DFT results

We ran optB88-vdW//rev-vdW-DF2 on the reaction hfac* + H2O* → Hhfac* + OH* on Ru(0001) (Hhfac: hexafluoroacetylacetone (enol), hfac: hexafluoroacetylacetonate) (remark: not checked against measurements) and found that its ΔEr (each adsorbed species calculated separately) is -0.06 eV.
When Cu at the Si position in zinc-blende SiGe (an ordered alloy, charge 0, spin 1/2, about Cs symmetry, nucleus: Si with 4 Ge at 2.39 to 2.41 Å, 6.04 Å from the atom with the most spin, mean of 2 alike) is calculated with DD-PBE0 on HSE06 geometries (remark: not the lowest state that a search found; not HSE06's ground state; probably depends on the cell's size; a mean over unlike nuclei or directions; sensitive to the k-mesh), the N↑ − N↓ in the atom's Voronoi cell is 0.021 electrons.
When polar orthorhombic HfO2 (space group 29) with a cation-site Ti fraction of 6.25% ((111) film at -1% biaxial strain, one quasi-random Hf30Ti2O64 cell, single domain, axis 1 the long one and 3 along the polarization as counted from fluorite) is calculated with DFT-PBEsol (remark: not checked against measurements), the stiffness matrix element C11 is 405 GPa, the stiffness matrix element C22 is 401 GPa, the stiffness matrix element C33 is 388 GPa, the stiffness matrix element C23 is 133 GPa, the stiffness matrix element C13 is 122 GPa and the stiffness matrix element C12 is 161 GPa.
We ran detailed balance with unit sticking on optB88-vdW//rev-vdW-DF2 on Al(CH3)I2(ads) on Al3Ta(110) with Al termination (remark: the same calculation in rev-vdW-DF2 missed its lab check on binding energies) and found that its base-10 logarithm of the desorption rate constant in s⁻¹ at 200 °C is -4.6, its base-10 logarithm of the desorption rate constant in s⁻¹ at 300 °C is -0.7 and its base-10 logarithm of the desorption rate constant in s⁻¹ at 400 °C is 1.9.
When the reaction MoCp2H2 → MoH(C5H5)2* + H* (opening one of the surface's Si-Si bonds; MoCp2H2 = bis(cyclopentadienyl)dihydridomolybdenum) on Si(100) (2×1) reconstructed surface with every dimer atom capped by one H (1.18 nm² cell) is calculated with HSE06-D3(BJ)//r2SCAN+rVV10 (remark: r2SCAN+rVV10 missed its lab check on barriers), the activation energy from the adsorbed state is 1.43 eV and the TS energy relative to separated reactants is 0.79 eV.
We ran transition-state theory on rev-vdW-DF2//r2SCAN+rVV10 on tricarbonyl(trimethylenemethane)ruthenium adsorbed on a full inhibitor layer of bis(dimethylamino)dimethylsilane (bound by SiMe2(NMe2)2 + H* → SiC4H12N* + C2H7N; 2.3 per nm²), less one molecule per cell, on hydroxylated m-ZrO2(-111) with 4.5 × 10¹⁴ bridging OH/cm² (1.33 nm² cell, gas at 10 Pa) (remark: not checked against measurements; with estimated vibrations) and found that its log10 of the equilibrium site occupancy (fraction of sites) by the intact molecule at 250 °C, neglecting reactions is -5.8.
When 180° domain wall on (100) in ferroelectric orthorhombic Pca2_1 Hf0.5Zr0.5O2 with Gd substituted for Hf at the wall (with the tetragonal pattern kept and the polar layers in register, cations ordered in planes that alternate along c, charge -1, defect at (0, 0, 0) of the non-polar parent's cell, one defect per 51 Å² of wall, wall moving with oxygen staying in its cation tetrahedron) is calculated with PBEsol on r2SCAN+rVV10 geometries (remark: not checked against measurements; depends on the cell's width), the domain-wall propagation barrier in the absence of the defect, at equal wall area is 0.294 eV.
We ran transition-state theory on HSE06-D3(BJ)//r2SCAN+rVV10 on the etch step (*O)3SiF + H2S(g) → (*O)2SiF(SH) + *OH (H2S breaking the Si-O back bond) on a-SiO2 surface with OH coverage of 4.1 nm⁻² (at the Si that starts bonded to F at 1.58, O at 1.60, O at 1.61 and O at 1.63 Å, whose 1.63 Å bond breaks, 1.45 nm² cell) (remark: r2SCAN+rVV10 missed its lab check on barriers; one patch of a glass that a learned potential made; one site of one small amorphous model; the reference surface relaxed to a lower form; the surface is metastable, as it has a lower form) and found that its log10 of the reaction rate per free site in s⁻¹ from the gas phase at 1 Torr and 25 °C is -23.6, its log10 of the reaction rate per free site in s⁻¹ from the gas phase at 1 Torr and 250 °C is -12.7, its log10 of the reaction rate per free site in s⁻¹ from the gas phase at 1 Torr and 600 °C is -6.7, its log₁₀ of the surface reaction rate constant k (s⁻¹) from the adsorbed state at 25 °C is -20.6, its log₁₀ of the surface reaction rate constant k (s⁻¹) from the adsorbed state at 250 °C is -6.8 and its log₁₀ of the surface reaction rate constant k (s⁻¹) from the adsorbed state at 600 °C is 0.6.
We ran TASK on r2SCAN+rVV10 geometries on the short-circuited TiN(111)/Pca2_1-Hf0.5Zr0.5O2(001)/TiN(111) heterostructure with each electrode terminated by its Ti plane (8 cation planes thick, ordered alloy, rock-salt TiN strained to fit the film, abrupt single-domain model, polarization counted from cubic fluorite, with 1/2 F added for each outermost cation at its top interface) (remark: not checked against measurements; sensitive to spin; such voltages were far off in lab checks, mostly with the wrong sign) and found that its internal bias voltage at zero displacement field (top minus bottom electron barrier height) is -0.07 V.
When SiI3CH3* dissociation to SiI2CH3* + I* over Si-terminated TiSi(210) (lattice constants b < c < a) is calculated with r2SCAN+rVV10//rev-vdW-DF2 (remark: the same calculation in rev-vdW-DF2 missed its lab check; an adsorbate has partly split; the saddle is mainly another motion than the bond's breaking), the energy barrier for the surface reaction from the adsorbed initial state is 0.01 eV.
We ran CCSD(T)//ωB97X-D3(BJ) on the gas-phase dissociative electron attachment e⁻ + n-C4H10 → nPr⁻ + CH3 (parent molecule: butane) (remark: not checked against measurements) and found that its thermodynamic threshold energy at 0 K is 3.77 eV.
We ran r2SCAN + Boltzmann transport with a constant mean free path on NiAs-type LaI (r2SCAN structure) (remark: this method missed its lab check; the structure isn't fully relaxed; without dispersion, so weakly bound layers or chains may lie too far apart; the bands' parts of the mean Hall coefficient nearly cancel, so unequal scattering could change even its sign; so anisotropic that a polycrystal's value can lie far from the mean) and found that its ordinary Hall coefficient for B ∥ a and ωcτ ≪ 1 at 295 K (RH < 0 for electrons) is -6.93 ×10⁻¹⁰ m³/C, its low-field ordinary Hall coefficient RH at 295 K for B ∥ c is -6.28 ×10⁻¹⁰ m³/C and its directional mean of the ordinary Hall coefficient for ωcτ ≪ 1 at 295 K (RH < 0 for electrons) is -6.71 ×10⁻¹⁰ m³/C.
We ran LC-ωPBE-D3(BJ)/SMD//B3LYP-D4 on HF + Si(OH)(SiH3)3 → SiF(OH)(SiH3)2 + SiH4 (in water) (undissociated molecules at 1 mol/L in pure water, no explicit solvent) (remark: checked against only a few measurements; the continuum hydrates HF too weakly) and found that its reaction Gibbs energy ΔrG at 25 °C is -116.9 kJ mol⁻¹.
We ran DFT-r2SCAN on an In atom (bonded to 5 O; to 6 O without the defect; 3.37 Å from the defect) at an O vacancy holding two H (charge +2; as one H on metal and a hydroxyl; the missing O was bonded to 2 In and 1 Zn; nearest metals In at 2.0 Å, In at 2.1 Å, Zn at 2.3 Å, In at 3.2 Å and Zn at 3.3 Å) in amorphous InGaZnO_x (In/Ga/Zn molar ratio 5/1/3) (remark: such values missed their lab check, which had only other elements; a learned potential made the glass) and found that its C_Q (e²qQ/h) of ¹¹⁵In is 145 MHz and its electric field gradient asymmetry parameter is 0.22.
When an O atom (bonded to 1 In, 1 Ga and 1 Zn at 1.82 to 2.11 Å) in amorphous InGaZnO4 (cooled at 270 K/ps) (defect-free, quenched sample 8) is calculated with r2SCAN with semicore states (remark: such values missed their lab check; a learned potential made the glass; the sign means little, as η is near 1), the C_Q(¹⁷O) is 2.38 MHz.
When ZnO with the flat-layer hexagonal structure, held unbuckled (clamped to the wurtzite phase's (0001) plane at -3% biaxial strain) is calculated with DFT-r2SCAN (remark: not checked against measurements), the ΔE relative to the wurtzite film is 450.0 meV per formula unit.
When the etch step CHF3(g) → CHF2 (on 1 Ge) + F (on 1 Ge) (CHF3 breaking its C-F bond) on clean Ge(100) surface in the p(2×2) buckled-dimer reconstruction (1.28 nm² cell) is calculated with transition-state theory on HSE06-D3(BJ)//r2SCAN+rVV10 (remark: not checked against measurements), the log10 of the reaction rate per free site (s⁻¹) from the gas at 1 Torr and 25 °C is -16.2, the log10 of the reaction rate per free site (s⁻¹) from the gas at 1 Torr and 250 °C is -8.5, the log10 of the reaction rate per free site (s⁻¹) from the gas at 1 Torr and 600 °C is -4.1, the log10 k (k in s⁻¹) at 25 °C, starting from the adsorbed state is -9.1 and the log10 k (k in s⁻¹) at 250 °C, starting from the adsorbed state is -0.1.
When an F atom (bonded to Si, and to W of the surface; F-Si 1.84 Å, F-surface W 2.12 Å; one of 2 alike) of intact adsorbed SiF4 on clean W(110) surface (coverage 0.88 per nm²) is calculated with PBEsol ΔSCF on r2SCAN+rVV10 geometries (remark: its lab check passed, but had no case like this; partly dissociated, with a bond stretched by over 18%; at best metastable, as a reacted form is lower), the BE(F 1s) relative to the Fermi edge with single-line experimental calibration is 684.84 eV.
When a short-circuited metal-insulator-metal stack (metal: Ta(110), insulator: wurtzite GaN(0001)) (8 cation planes thick, bcc Ta strained to fit the film, single domain) is calculated with PBEsol on r2SCAN+rVV10 geometries (remark: the same calculation in r2SCAN+rVV10 missed its lab check; an interface reacted; carriers spilled into the film in r2SCAN+rVV10, so barriers and fields reflect a pinned band edge, not the interface; includes any change in the interface's bonding), the switching-induced shift of the electron injection barrier (P away from minus toward the electrode) is -1.29 eV.
We ran LAK on r2SCAN geometries on an O atom (bonded to 3 In; 2.86 Å from the defect) at an O vacancy holding one H (charge -1; as H on metal; the missing O was bonded to 3 In and 1 Ga; nearest metals Ga at 1.6 Å, In at 1.7 Å, In at 2.3 Å, In at 2.5 Å and Ga at 3.7 Å) in amorphous InGaZnO_x (In/Ga/Zn molar ratio 3/2/1) (remark: such values missed their lab check; a learned potential made the glass; it may ionize in a larger cell; metals trap two of the electrons, and in HSE06 such forms are almost never as stable as charge +1) and found that its C_Q(¹⁷O) is 5.36 MHz.
When polar orthorhombic ZrO2 (space group 29) with a cation-site Ce fraction of 6.25% ((111) film at +2% biaxial strain, one quasi-random Zr30Ce2O64 cell, single domain, axis 1 the long one and 3 along the polarization as counted from fluorite) is calculated with DFT-r2SCAN (remark: not checked against measurements), the stiffness matrix element C11 is 253 GPa, the stiffness matrix element C22 is 358 GPa, the stiffness matrix element C33 is 359 GPa, the stiffness matrix element C23 is 112 GPa, the stiffness matrix element C13 is 66 GPa and the stiffness matrix element C12 is 89 GPa.
We ran harmonic transition-state theory on optB88-vdW//rev-vdW-DF2 on the reaction Mo((CH3)3CN)(NH)* → Mo((CH3)3CNH)N* on Mo/N-terminated β-Mo2N(001) (remark: the same calculation in rev-vdW-DF2 missed its lab check on barriers) and found that its log10 kb(300 °C) in s⁻¹, backward reaction is -4.3.
We ran scalar-relativistic ωB97M-V on an isolated Xe⁰–Re⁰ atom pair (lowest electronic state found, relative to the separate atoms) (remark: not checked against measurements; lacks spin-orbit coupling, which matters here) and found that its V(r = 1.2 Å) is 142.8 eV, its V(r = 1.3 Å) is 96.39 eV, its V(r = 1.4 Å) is 65.17 eV, its V(r = 1.5 Å) is 44.05 eV, its V(r = 1.6 Å) is 29.99 eV and its V(r = 1.8 Å) is 14.21 eV.
We ran DFT-PBEsol on Nb2B3 (Cmcm) (remark: not checked against measurements) and found that its ballistic-limit conductance per cross-sectional area, current crossing the (111) plane is 0.738 ×10¹⁵ S/m² and its mean ballistic G/A, averaged over all planes is 0.706 ×10¹⁵ S/m².
When an additional H atom in a-Ti35Al15N50 (in one cell, at the most stable site, with nearby atoms Al 1.84, Ti 1.92, Ti 2.06 Å away, without zero-point energy) is calculated with RPBE on rescaled r2SCAN geometries (remark: not checked against measurements; a learned potential made the glass), the solution energy per atom at the energetically most favourable site, relative to H2(g) is -0.50 eV.
We ran DFT-PBEsol on a N vacancy defect neighboring O at the N position in rock-salt ZrN (in the lowest form on its migration path) (remark: a rival form or path lies close; not checked against measurements) and found that its relaxation volume ΔV_rel is 0.3 Å3.
When the gas-phase reaction Ta(N(CH3)2)5 → TaH(N(CH3)2)4 + CH3NCH2 is calculated with r2SCAN+rVV10//PBE0-D3(BJ) (remark: the same calculation in ωB97M-V missed its lab check on main-group barriers; the saddle lies below the separated products), the activation enthalpy at 298 K (one step) is 156.5 kJ mol⁻¹.
We ran scalar-relativistic LDA on an isolated Ti⁰–Sb⁰ atom pair (lowest electronic state found, head-on collision, by centre-of-mass energy) (remark: not checked against measurements) and found that its r_min at 1000 eV is 0.607 Å and its r_min at 3000 eV is 0.422 Å.
When polar orthorhombic (Pca21) Hf0.5Zr0.5O2 ((101) film at +3% biaxial strain, one quasi-random Hf16Zr16O64 cell) is calculated with DFT-r2SCAN (remark: not checked against measurements), the direction-averaged clamped-strain static permittivity is 31.1, the ε⊥ (static, normal to the film plane, fixed strain) is 29.0, the average ion-clamped dielectric constant ε∞ is 4.85, the clamped static relative permittivity along a (long axis) is 20.9, the static dielectric constant along b at fixed strain is 33.3 and the static k value along the polar c axis at fixed strain is 39.2.
When the reaction MoCl5(SH)(g) → MoCl4(SH)(g) + Cl(g) is calculated with r2SCAN-D4//ωB97X-D3(BJ) (remark: not checked against measurements), the ΔE_diss(0 K) is 1.34 eV.
When the reaction O2* → 2 O* on Ir(111) precovered with 1.9 (MeCp) per nm² (1.61 nm² cell) is calculated with harmonic transition-state theory on RPBE//rev-vdW-DF2 (remark: any barrier to entering the layer is left out), the log10 of the reactive sticking coefficient at 300 °C, neglecting site blocking by the layer is 0.0.
When a Zn atom (bonded to 4 O; 2.28 Å from the defect) at an O vacancy holding two H (charge +2; as one H on metal and a hydroxyl; the missing O was bonded to 4 Zn; nearest metals Zn at 2.0 Å, Zn at 2.3 Å, Zn at 2.3 Å, Zn at 2.3 Å and Zn at 3.5 Å) in amorphous InGaZnO_x (In/Ga/Zn molar ratio 1/1/4) is calculated with DFT-r2SCAN (remark: not checked against measurements; a learned potential made the glass; without the cell's charged background, about 0.2 eV higher per unit of positive charge; with the core hole its sign may differ), the initial-state zinc 1s core-electron binding energy minus its mean value in the film without defects is 0.60 eV and the initial-state Zn 1s core-level shift (CLS) from the same atom's binding energy in the pristine structure is 0.61 eV.